{"formula": "InGaAl2O6", "sg": "R3", "case": "Ge substituting for Al (site 2 of 2), 1 in 8", "xc": "DFT-PBE", "lattice constant a [Å]": 5.121, "length of lattice vector c [Å]": 13.63, "average nearest-neighbor distance at the 6-coordinate dopant site [Å]": 1.993, "atomic volume change ΔΩ/Ω_0 [%]": 1.889}
{"formula": "KYS2", "sg": "R-3m", "case": "As substituting for S, 12.5% As", "xc": "DFT-PBE", "lattice constant a [Å]": 4.062, "length of lattice vector c [Å]": 22.44, "average nearest-neighbor distance at the 3-coordinate dopant site [Å]": 2.900, "atomic volume change ΔΩ/Ω_0 [%]": 2.078}